DFT results

r2SCAN predicts that Y3As4 in I-43d has a density of states within about 0.4 eV of the Fermi level of 0.633 states/eV per atom.